Relaxed structures from a DFT study of the In vacancy at the P core of the Lomer edge dislocation in InP (F-43m)

They can include metastable forms and reference structures, such as a clean host or a free molecule. Learned potentials proposed many of the starting structures, and made any amorphous part.

The defect in the dipole's cell (In279P280, charge -1), relaxed in r2SCAN:
559
Lattice="20.6708 -20.9767 -2.0937 20.6722 20.9767 2.0832 0 0 16.707" pbc="T T T"
In 20.704 -18.748 -0.014
P 22.876 -17.238 -0.004
P 18.776 -17.15 0.01
In 21.273 -12.759 -0.002
In 25.406 -12.789 -0.005
In 17.206 -12.674 -0.008
In 13.137 -12.479 -0.012
P 27.559 -11.335 -0.006
P 19.274 -11.206 -0.004
P 23.357 -11.248 -0.004
P 11.028 -11.109 -0.004
P 15.233 -11.111 -0.004
In 8.92 -6.969 -0.002
In 13.122 -6.97 -0.004
In 17.199 -6.839 -0.004
In 21.214 -6.743 -0.005
In 25.382 -6.719 -0.006
In 29.624 -6.613 -0.007
In 33.793 -6.611 -0.008
P 11.022 -5.611 -0.003
P 6.939 -5.434 -0.002
P 15.103 -5.433 -0.003
P 19.127 -5.227 -0.005
P 23.241 -5.223 -0.005
P 27.428 -5.164 -0.006
P 35.948 -5.148 -0.009
P 31.698 -5.035 -0.007
In 9.095 -1.523 -0.002
In 12.951 -1.524 -0.003
In 1.541 -0.757 0
In 5.639 -0.836 -0.001
In 16.407 -0.835 -0.004
In 20.502 -0.765 -0.005
In 24.702 -0.726 -0.005
In 38.609 -0.661 -0.01
In 29.03 -0.617 -0.007
P 33.969 -1.983 1.88
In 33.484 2.564 1.9
In 37.357 2.277 2.003
P 20.208 -20.197 2.072
In 23.124 -15.769 2.086
In 19.017 -15.722 2.098
P 25.287 -14.301 2.082
P 21.123 -14.222 2.092
P 17.097 -14.098 2.082
In 19.299 -9.762 2.082
In 27.562 -9.778 2.081
In 31.7 -9.78 2.083
In 11.024 -9.718 2.084
In 15.229 -9.721 2.085
In 23.377 -9.748 2.084
P 8.92 -8.345 2.094
P 13.128 -8.344 2.093
P 17.268 -8.255 2.083
P 21.312 -8.219 2.084
P 25.458 -8.243 2.082
P 29.624 -8.194 2.077
In 11.019 -4.249 2.085
In 7.015 -4.045 2.104
In 15.02 -4.045 2.101
In 18.915 -3.77 2.087
In 23.036 -3.735 2.083
In 27.311 -3.635 2.076
In 35.964 -3.566 2.062
In 31.855 -3.466 2.104
P 5.25 -2.278 2.093
P 16.787 -2.276 2.092
P 20.883 -2.217 2.085
P 25.055 -2.204 2.08
P 38.29 -2.198 2.058
P 29.403 -2.12 2.072
In 8.534 2.043 2.127
In 13.513 2.042 2.125
In 4.219 2.208 2.101
In 17.832 2.205 2.098
In 22.021 2.224 2.085
In 26.119 2.254 2.075
In 29.932 2.782 2.07
P 11.027 3.24 2.095
P 6.484 3.622 2.084
P 15.57 3.617 2.082
P 19.856 3.73 2.085
P 23.992 3.776 2.083
P 35.544 4.013 2.073
P 27.814 4.087 2.087
P 31.786 4.408 2.066
In 8.953 8.038 2.089
In 13.101 8.039 2.088
In 17.315 8.189 2.085
In 21.451 8.213 2.084
In 25.506 8.326 2.083
In 29.594 8.502 2.079
P 11.026 9.624 2.087
P 15.163 9.642 2.085
P 19.367 9.722 2.084
P 23.436 9.781 2.083
P 27.494 9.864 2.082
In 25.512 14.14 2.082
In 21.487 14.246 2.084
In 17.315 14.28 2.085
P 23.585 15.748 2.083
P 19.463 15.76 2.084
P 9.11 -2.644 2.187
P 12.927 -2.64 2.188
P 35.957 -5.158 4.146
In 29.008 -0.651 4.144
In 34.351 -0.74 4.057
In 38.632 -0.723 4.134
P 36.651 0.855 4.117
P 32.82 1.363 4.146
In 35.671 5.456 4.134
In 31.72 5.771 4.136
In 20.676 -18.762 4.163
P 18.711 -17.204 4.168
P 22.847 -17.249 4.17
In 21.268 -12.76 4.18
In 25.402 -12.791 4.171
In 17.202 -12.67 4.166
In 13.135 -12.472 4.17
P 27.555 -11.336 4.169
P 19.272 -11.204 4.171
P 23.353 -11.249 4.174
P 11.027 -11.106 4.176
P 15.231 -11.108 4.176
In 13.103 -6.95 4.183
In 8.939 -6.949 4.184
In 17.201 -6.842 4.173
In 21.213 -6.743 4.173
In 25.378 -6.719 4.169
In 29.599 -6.642 4.172
In 33.802 -6.633 4.174
P 11.022 -5.573 4.203
P 6.934 -5.445 4.191
P 15.108 -5.444 4.188
P 19.127 -5.229 4.175
P 23.24 -5.222 4.172
P 27.426 -5.165 4.165
P 31.687 -5.074 4.169
In 9.648 -1.166 4.241
In 12.381 -1.166 4.243
In 1.528 -0.756 4.171
In 5.689 -0.836 4.187
In 16.34 -0.836 4.187
In 20.494 -0.76 4.174
In 24.71 -0.729 4.165
P 7.915 0.633 4.184
P 14.12 0.631 4.184
P 18.297 0.748 4.174
P 3.739 0.75 4.175
P 22.492 0.776 4.171
P 26.712 0.835 4.166
P 30.587 1.385 4.157
In 11.025 4.844 4.192
In 6.661 5.123 4.177
In 15.387 5.122 4.175
In 19.596 5.207 4.174
In 23.718 5.237 4.171
In 27.701 5.507 4.173
P 8.923 6.462 4.177
P 13.127 6.461 4.175
P 17.434 6.671 4.171
P 21.609 6.736 4.172
P 25.601 6.902 4.174
P 29.617 7.11 4.162
P 33.803 7.126 4.167
In 15.16 11.204 4.174
In 19.337 11.232 4.171
In 23.411 11.228 4.171
In 27.49 11.258 4.173
P 17.259 12.735 4.169
P 25.451 12.72 4.17
P 13.094 12.783 4.173
P 21.398 12.763 4.171
In 23.784 17.209 4.174
In 19.638 17.265 4.165
P 21.82 18.759 4.169
In 36.093 -3.662 6.243
P 38.314 -2.195 6.245
In 37.259 2.222 6.214
In 29.932 2.749 6.245
In 33.476 2.728 6.224
In 29.599 8.498 6.249
P 20.208 -20.201 6.26
In 18.991 -15.757 6.26
In 23.112 -15.777 6.259
P 25.274 -14.304 6.258
P 21.101 -14.242 6.259
P 17.111 -14.086 6.261
In 19.295 -9.763 6.261
In 27.555 -9.786 6.26
In 11.023 -9.713 6.266
In 15.225 -9.713 6.265
In 23.377 -9.746 6.259
P 8.921 -8.341 6.272
P 13.125 -8.341 6.271
P 17.268 -8.254 6.263
P 21.311 -8.221 6.261
P 25.459 -8.242 6.258
P 29.62 -8.207 6.26
In 11.024 -4.135 6.273
In 7.045 -4.01 6.271
In 14.996 -4.013 6.27
In 18.915 -3.764 6.263
In 23.036 -3.734 6.259
In 27.293 -3.653 6.254
In 31.726 -3.521 6.25
P 9.073 -2.587 6.271
P 12.973 -2.586 6.27
P 5.242 -2.277 6.268
P 16.797 -2.276 6.266
P 20.889 -2.216 6.261
P 25.059 -2.202 6.257
P 29.385 -2.112 6.252
P 34.012 -2.107 6.252
In 8.496 2.037 6.277
In 13.537 2.038 6.276
In 4.193 2.196 6.266
In 17.84 2.197 6.264
In 22.025 2.22 6.26
In 26.119 2.248 6.254
P 11.021 3.223 6.265
P 6.453 3.625 6.264
P 15.586 3.622 6.262
P 19.861 3.726 6.26
P 23.996 3.772 6.259
P 27.822 4.071 6.258
P 35.573 4.067 6.253
P 31.708 4.463 6.252
In 8.948 8.034 6.266
In 13.102 8.035 6.265
In 17.317 8.186 6.26
In 21.453 8.213 6.26
In 25.506 8.327 6.263
P 11.024 9.618 6.262
P 15.164 9.639 6.26
P 19.369 9.721 6.259
P 23.436 9.783 6.26
P 27.497 9.86 6.26
In 25.512 14.135 6.262
In 21.489 14.246 6.258
In 17.328 14.266 6.255
P 23.586 15.746 6.263
P 19.465 15.763 6.255
P 22.847 -17.248 8.349
In 21.268 -12.761 8.34
In 25.399 -12.795 8.346
P 27.552 -11.343 8.346
P 19.273 -11.205 8.35
P 23.353 -11.249 8.344
In 21.213 -6.742 8.348
In 25.376 -6.723 8.347
In 29.596 -6.646 8.346
In 33.804 -6.647 8.345
P 19.129 -5.228 8.349
P 23.242 -5.221 8.348
P 27.426 -5.166 8.347
P 35.964 -5.171 8.345
P 31.694 -5.067 8.346
In 12.385 -1.216 8.35
In 16.329 -0.832 8.35
In 20.492 -0.76 8.349
In 24.71 -0.732 8.348
In 29.001 -0.653 8.347
In 34.405 -0.657 8.345
In 38.659 -0.737 8.344
P 18.296 0.745 8.349
P 22.494 0.774 8.348
P 26.714 0.833 8.348
P 36.669 0.843 8.344
P 30.585 1.383 8.346
P 32.817 1.384 8.346
In 15.392 5.124 8.35
In 19.598 5.204 8.348
In 23.719 5.234 8.348
In 27.707 5.497 8.346
In 35.689 5.481 8.345
In 31.705 5.8 8.346
P 13.126 6.455 8.35
P 17.439 6.672 8.349
P 21.611 6.735 8.348
P 25.606 6.894 8.347
P 29.602 7.125 8.346
P 33.803 7.127 8.345
In 19.341 11.227 8.348
In 23.41 11.229 8.348
P 17.262 12.73 8.345
P 25.453 12.715 8.35
P 21.397 12.764 8.348
In 23.79 17.216 8.349
In 19.662 17.251 8.343
P 21.818 18.762 8.346
In 20.676 -18.762 8.357
P 18.711 -17.205 8.352
In 17.203 -12.671 8.357
In 13.135 -12.473 8.355
P 11.027 -11.11 8.352
P 15.232 -11.11 8.35
In 8.944 -6.928 8.352
In 13.098 -6.93 8.351
In 17.196 -6.835 8.351
P 11.022 -5.55 8.351
P 6.932 -5.436 8.352
P 15.111 -5.436 8.351
In 9.645 -1.213 8.353
In 1.534 -0.759 8.353
In 5.7 -0.832 8.353
P 7.929 0.622 8.352
P 14.104 0.621 8.35
P 3.738 0.746 8.353
In 11.022 4.832 8.351
In 6.649 5.123 8.352
P 8.919 6.455 8.351
In 11.026 11.185 8.352
In 15.166 11.193 8.351
In 27.498 11.257 8.35
P 13.096 12.77 8.351
P 20.208 -20.197 10.448
In 23.123 -15.77 10.434
In 19.018 -15.723 10.423
P 25.287 -14.302 10.437
P 21.123 -14.222 10.428
P 17.098 -14.099 10.441
In 19.299 -9.763 10.438
In 27.556 -9.787 10.432
In 11.025 -9.714 10.439
In 15.226 -9.716 10.438
In 23.376 -9.749 10.434
P 8.921 -8.342 10.431
P 13.126 -8.341 10.431
P 17.269 -8.257 10.436
P 21.313 -8.22 10.436
P 25.458 -8.245 10.435
P 29.62 -8.207 10.432
In 11.022 -4.135 10.429
In 7.043 -4.01 10.433
In 14.994 -4.012 10.431
In 18.915 -3.764 10.435
In 23.036 -3.734 10.437
In 27.293 -3.653 10.44
In 36.092 -3.662 10.446
In 31.726 -3.521 10.441
P 9.07 -2.588 10.433
P 12.971 -2.585 10.431
P 5.241 -2.277 10.437
P 16.796 -2.276 10.433
P 20.889 -2.216 10.437
P 25.059 -2.202 10.438
P 38.314 -2.195 10.443
P 29.385 -2.112 10.441
P 34.012 -2.107 10.438
In 8.496 2.037 10.427
In 13.537 2.038 10.424
In 4.192 2.196 10.44
In 17.84 2.197 10.434
In 22.025 2.22 10.437
In 26.119 2.248 10.441
In 29.932 2.749 10.447
P 11.021 3.223 10.437
P 6.453 3.625 10.44
P 15.586 3.622 10.438
P 19.861 3.727 10.437
P 23.995 3.772 10.437
P 27.822 4.071 10.435
P 35.573 4.067 10.438
P 31.708 4.463 10.439
In 8.947 8.03 10.436
In 13.103 8.031 10.436
In 17.319 8.183 10.438
In 21.453 8.211 10.436
In 25.505 8.327 10.433
In 29.598 8.497 10.445
P 11.024 9.613 10.439
P 15.166 9.634 10.438
P 19.369 9.72 10.438
P 23.435 9.782 10.435
P 27.496 9.858 10.438
In 25.517 14.143 10.434
In 21.492 14.246 10.437
In 17.341 14.251 10.438
P 23.584 15.748 10.436
P 19.466 15.763 10.437
In 37.259 2.222 10.473
In 33.476 2.728 10.468
In 20.705 -18.749 12.534
P 22.876 -17.238 12.524
P 18.776 -17.15 12.511
In 21.272 -12.759 12.522
In 25.405 -12.789 12.524
In 17.207 -12.675 12.529
In 13.136 -12.479 12.535
P 27.558 -11.336 12.525
P 19.274 -11.205 12.526
P 23.357 -11.248 12.523
P 11.028 -11.108 12.527
P 15.234 -11.112 12.524
In 13.104 -6.95 12.518
In 8.938 -6.949 12.518
In 17.201 -6.843 12.525
In 21.214 -6.743 12.525
In 25.378 -6.721 12.525
In 29.599 -6.643 12.52
In 33.802 -6.633 12.516
P 11.022 -5.574 12.5
P 6.933 -5.446 12.513
P 15.109 -5.444 12.512
P 19.127 -5.229 12.523
P 23.241 -5.223 12.524
P 27.425 -5.166 12.529
P 35.957 -5.158 12.544
P 31.687 -5.075 12.523
In 9.65 -1.165 12.461
In 12.383 -1.165 12.46
In 1.528 -0.756 12.535
In 5.689 -0.836 12.518
In 16.341 -0.836 12.513
In 20.494 -0.759 12.524
In 24.71 -0.73 12.53
In 29.008 -0.651 12.55
P 7.915 0.633 12.52
P 14.122 0.632 12.517
P 18.298 0.748 12.524
P 3.738 0.75 12.531
P 22.492 0.776 12.526
P 26.712 0.835 12.529
P 30.587 1.385 12.535
P 32.821 1.363 12.546
In 11.025 4.842 12.511
In 6.66 5.122 12.527
In 15.388 5.12 12.526
In 19.596 5.206 12.524
In 23.717 5.236 12.525
In 27.701 5.507 12.52
P 8.923 6.46 12.527
P 13.128 6.459 12.527
P 17.435 6.67 12.529
P 21.609 6.736 12.525
P 25.6 6.9 12.521
P 29.617 7.108 12.532
P 33.803 7.124 12.524
In 11.026 11.185 12.525
In 15.166 11.193 12.526
In 19.341 11.228 12.527
In 23.411 11.227 12.524
In 27.493 11.263 12.521
P 17.261 12.73 12.531
P 25.449 12.719 12.521
P 13.096 12.77 12.527
P 21.397 12.764 12.526
In 23.789 17.215 12.523
In 19.662 17.251 12.531
P 21.818 18.762 12.527
In 34.351 -0.739 12.633
In 38.632 -0.723 12.554
P 36.651 0.855 12.57
In 35.672 5.455 12.557
In 31.72 5.77 12.556
P 9.11 -2.643 14.516
P 12.928 -2.641 14.514
P 20.244 -20.19 14.614
In 23.132 -15.767 14.613
In 19.025 -15.72 14.614
P 25.294 -14.299 14.613
P 21.131 -14.22 14.614
P 17.1 -14.1 14.615
In 19.299 -9.763 14.615
In 27.563 -9.778 14.614
In 31.7 -9.78 14.61
In 11.024 -9.718 14.615
In 15.23 -9.722 14.612
In 23.378 -9.748 14.613
P 8.919 -8.345 14.609
P 13.128 -8.345 14.608
P 17.269 -8.255 14.616
P 21.313 -8.22 14.613
P 25.459 -8.244 14.613
P 29.624 -8.194 14.616
In 11.019 -4.249 14.617
In 7.015 -4.045 14.6
In 15.021 -4.045 14.599
In 18.916 -3.77 14.611
In 23.036 -3.735 14.613
In 27.311 -3.636 14.618
In 35.964 -3.566 14.628
In 31.854 -3.466 14.589
P 5.25 -2.278 14.612
P 16.787 -2.275 14.608
P 20.883 -2.217 14.612
P 25.056 -2.204 14.616
P 38.29 -2.198 14.63
P 29.403 -2.12 14.622
In 8.534 2.042 14.577
In 13.513 2.042 14.576
In 4.218 2.207 14.606
In 17.833 2.205 14.601
In 22.021 2.224 14.612
In 26.119 2.254 14.62
In 29.932 2.781 14.622
P 11.027 3.239 14.608
P 6.484 3.621 14.621
P 15.571 3.617 14.619
P 19.856 3.73 14.613
P 23.992 3.776 14.613
P 35.544 4.012 14.618
P 27.814 4.086 14.606
P 31.786 4.408 14.627
In 8.951 8.035 14.614
In 13.102 8.036 14.614
In 17.316 8.187 14.615
In 21.451 8.213 14.614
In 25.505 8.326 14.611
In 29.595 8.502 14.614
P 11.025 9.62 14.617
P 15.164 9.639 14.617
P 19.368 9.722 14.616
P 23.436 9.782 14.613
P 27.493 9.863 14.609
In 25.511 14.136 14.61
In 21.489 14.246 14.615
In 17.327 14.266 14.621
P 23.584 15.746 14.611
P 19.464 15.762 14.62
In 37.357 2.276 14.685
P 33.968 -1.982 14.81
In 33.484 2.563 14.792
P 7.96 0.661 16.706
P 14.094 0.66 16.704
P 3.741 0.779 16.707
P 18.316 0.775 16.703
P 22.486 0.78 16.702
P 26.697 0.834 16.701
P 36.691 0.922 16.697
P 32.762 1 16.7
P 30.563 1.423 16.7
In 11.027 4.844 16.705
In 6.668 5.128 16.706
In 15.385 5.126 16.704
In 19.593 5.206 16.703
In 23.715 5.237 16.702
In 35.68 5.441 16.699
In 27.701 5.504 16.7
In 31.704 5.771 16.699
P 8.929 6.464 16.706
P 13.126 6.463 16.705
P 17.433 6.672 16.704
P 21.606 6.736 16.703
P 25.6 6.9 16.7
P 29.609 7.115 16.7
P 33.803 7.111 16.698
In 15.159 11.204 16.704
In 19.337 11.232 16.704
In 23.41 11.227 16.702
In 27.49 11.258 16.697
P 17.259 12.735 16.708
P 25.45 12.72 16.701
P 13.094 12.783 16.706
P 21.398 12.763 16.703
In 23.784 17.21 16.699
In 19.638 17.265 16.71
P 21.819 18.759 16.704
